RbPHS3 (C2/m, No. 12); r²SCAN shifted to the HSE06 gap; long-wavelength index of refraction 2.07; electronic dielectric constant 4.29; RI at 589 nm 2.15; Δn(λ → ∞) 0.175; Δn at 589 nm 0.210; Abbe no. 19
CuNbF6 (P-31c, No. 163); r²SCAN shifted to the HSE06 gap; long-wavelength index of refraction 2.11; electronic dielectric constant 4.46; RI at 589 nm 4.28; Δn(λ → ∞) 0.148; Δn at 589 nm 1.334; energy at which direct absorption first reaches 1 per micrometre 1.96 eV